Calculated properties

We ran r²SCAN+rVV10 on the (101̄1) surface of BaCuAs in P6₃/mmc, no. 194 and found that its surface formation energy is 0.85 J m⁻².
When the (112) surface of LaPtP in I4₁md, no. 109 is calculated with r²SCAN+rVV10, the surface formation energy is 1.21 J m⁻².
We ran DFT (PBE) on the (110) surface of CeIr₃ in Pm3̄m, no. 221 and found that its surface formation energy is 2.11 J m⁻².
We ran r2SCAN meta-GGA on the (112̄0) surface of SrPd₅ in P6/mmm, no. 191 and found that its surface formation energy is 1.39 J m⁻².
We ran r2SCAN meta-GGA on the (001) surface of YZrV2Si2 in P4mm and found that its surface formation energy is 1.24 J m⁻².
We ran r2SCAN meta-GGA on the (0001) surface of LiYCu2P2 in P-3m1 and found that its surface formation energy is 0.59 J m⁻².
We ran r²SCAN+rVV10 on the (110) surface of Ta₂Si in I4/mcm, no. 140 and found that its surface formation energy is 3.36 J m⁻².
When the (213̄1) surface of Ba₂NiSi₃ in P6̄2m, no. 189 (spin-paired calculation) is calculated with r2SCAN meta-GGA, the surface formation energy is 0.75 J m⁻².
We ran DFT (PBE) on the (100) surface of Cs₂Li₅Pt₁₀ in Amm2, no. 38 and found that its surface formation energy is 0.23 J m⁻².
When the (101̄1) surface of BaAgAs in P6̄m2, no. 187 is calculated with r2SCAN meta-GGA, the surface formation energy is 0.75 J m⁻².
When the (012) surface of AcNiGe₂ in Pmmn, no. 59 (spin-paired calculation) is calculated with r2SCAN meta-GGA, the surface formation energy is 1.10 J m⁻².
When the (111) surface of alpha-ThC2 in C2/c is calculated with r²SCAN+rVV10, the surface formation energy is 1.34 J m⁻².
When the (331) surface of Rh₂P in Fm3̄m, no. 225 is calculated with r²SCAN+rVV10, the surface formation energy is 2.22 J m⁻².
When the (110) surface of BaIrP in P213 (another cut) is calculated with DFT (PBE), the surface formation energy is 0.87 J m⁻².
We ran DFT (PBE) on the (001) surface of MgPt8Ag in C2/m and found that its surface formation energy is 1.17 J m⁻².
When the (001) surface of ThRu₂Si₂ in I4/mmm, no. 139 is calculated with r²SCAN+rVV10, the surface formation energy is 1.91 J m⁻².
We ran r²SCAN+rVV10 on the (112) surface of SrPtGe₃ in I4mm, no. 107 and found that its surface formation energy is 1.02 J m⁻².
We ran r2SCAN meta-GGA on the (010) surface of Ba₅Pd₃H₂ in C2/m, no. 12 and found that its surface formation energy is 0.37 J m⁻².
When the (110) surface of La₃Tl in Pm3̄m, no. 221 is calculated with DFT (PBE), the surface formation energy is 0.87 J m⁻².
We ran r²SCAN+rVV10 on the (101̄) surface of TlAg₂AuTe₂ in C2/m, no. 12 and found that its surface formation energy is 0.39 J m⁻².
When the (110) surface of half-Heusler ZrPdPb in F4̄3m, no. 216 is calculated with r²SCAN+rVV10, the surface formation energy is 1.83 J m⁻².
When the (001) surface of CsOs4P3 in P4/mmm is calculated with DFT (PBE), the surface formation energy is 0.27 J m⁻².
When the (101) surface of IrPtSi₃ in Pnma, no. 62 is calculated with r2SCAN meta-GGA, the surface formation energy is 1.71 J m⁻².
We ran r²SCAN+rVV10 on the (100) surface of La2IrSi in I4/mmm and found that its surface formation energy is 0.19 J m⁻².